DFT results

* gas-phase oxidative addition Rh(C2H4)Cp + H2O → RhH(C2H4)Cp(OH): PW6B95-D3(BJ)//ωB97X-D3(BJ) (remark: the same calculation in ωB97M-V missed its lab check on transition metals' reaction enthalpies) enthalpy change from reactants to products at 298 K -10.8 kJ/mol
* an isolated pair of neutral He and Co atoms, lowest electronic state found, spin-unrestricted: scalar-relativistic ωB97M-V (remark: unlike r2SCAN's) twice the total spin projection (2S_z) at 1.4 Å 1
* F on O's site in amorphous In-Ga oxide (In:Ga = 1:5), at an O site originally bonded to Ga at 1.84 Å, Ga at 1.87 Å, In at 2.09 Å, Fermi level at the conduction band minimum, against ½F2 and ½O2: HISS (remark: a learned potential made the glass; not checked against measurements; one site in one model; includes a lasting rearrangement of the glass) energy of formation for charge state +1 0.02 eV
* sodium–palladium neutral-atom pair in isolation, state: lowest found, energy reference: free atoms: scalar-relativistic ωB97M-V (remark: not checked against measurements) interatomic potential at 1.1 Å 54.40 eV, interatomic potential at 1.2 Å 34.53 eV, interatomic potential at 1.3 Å 21.84 eV, interatomic potential at 1.4 Å 13.87 eV, interatomic potential at 1.5 Å 8.839 eV, interatomic potential at 1.6 Å 5.604 eV
* bare monoclinic-phase HfO2 (-111) substrate, C atom (bonded to 3 H and C; one of 2 alike) of intact adsorbed iPrOH, at a coverage of 0.76/nm²: HSE06 ΔSCF on r2SCAN+rVV10 geometries (remark: its lab check passed, but had no case like this) binding energy Eb of the carbon 1s level with respect to the vacuum level of the surface without adsorbates (calibrated to one measured line) 290.38 eV
* aqueous half-reaction [Pd(OH)3(H2O)3]⁺ + 2 H⁺ + 2 e⁻ ⇌ [Pd(OH)(H2O)3]⁺ + 2 H2O: ωB97M-V/C-PCM//B3LYP-D4 with no outer waters (remark: the same calculation in ωB97M-V/SMD missed its lab check) standard reduction potential vs. SHE 1.69 V
* amorphous Al2O3 with 7.2 OH per nm², C atom (bonded to 3 H and Si; one of 3 alike) of intact adsorbed SiMe3(NMe2), coverage 0.90 per nm²: HSE06 ΔSCF on r2SCAN+rVV10 geometries (remark: not checked against measurements; one small patch, and a learned potential made the glass; the surface is metastable, as it has a lower form) C 1s core-level shift (CLS) from the C site with 3 H and one Si as nearest neighbors in an isolated DMATMS molecule 0.03 eV
* Si(001)-(2×1)-Cl surface, reaction PH3(g) + Cl* → PH2* + HCl(g) (exchange with a surface group; the two bonds swap partners) at a surface Si atom, 2.36 nm² slab cell: RPBE//r2SCAN+rVV10 (remark: not checked against measurements) binding energy before reaction (negative if bound) 0.07 eV, reaction energy after desorption of the gaseous product, relative to the separated reactants 0.54 eV, E_rxn with the gaseous product still adsorbed, relative to the separated reactants 1.60 eV